Computed values

Q: What does RPBE give for trigonal TiTaAlC [P3̄m1, no. 164] (P3̄m1 ordering, 17% unlike pairs) (remark: doubtful: it includes the strain energy of another functional's geometry)?
A: The E_f is -0.7 eV atom⁻¹.